When V2MoGe2 (P4/mbm) (+2% biaxial strain in the (110) plane, other dimensions held) is calculated with r²SCAN, the density of states within about 0.2 eV of the Fermi level is 0.836 states/eV per atom, the energy relative to the unstrained cell is 14.33 meV/atom and the mean in-plane stress, positive in tension is 7.633 GPa.
When HfPd2Se6 (C2/m, #12) (-2% equibiaxial strain in (010)) is calculated with rev-vdW-DF2, the density of states within about 0.2 eV of the Fermi level is 0.170 states/eV per atom.
When TiFe3PtNi (Pm, #6) (in the MnFe3PtNi lattice) is calculated with PBEsol, the density of states within about 0.2 eV of the Fermi level is 0.930 states/eV per atom, the spin polarisation near the Fermi level is -9.07 % and the largest spin moment on one atom is 2.265 μB.
We ran LDA on La6GePb2 (Amm2, #38) and found that its density of states within about 0.2 eV of the Fermi level is 0.915 states/eV per atom.